Computed values

Compound  Case  Theory  φ (coverage 0.8 nm⁻²) [eV]  Bader net charge per adsorbed species (mean) at 0.8/nm² [e]  φ (coverage 4.1 nm⁻²) [eV]  Bader net charge per adsorbed species (mean) at 4.1/nm² [e]  φ (coverage 9.1 nm⁻²) [eV]  Bader net charge per adsorbed species (mean) at 9.1/nm² [e]
adlayer of NO on the Al-terminated (10-11) surface of Ni$_2$Al$_3$  slab cell with a surface area of 1.21 nm²  rev-vdW-DF2  4.07  -2.53  5.11  -2.50  5.57  -2.46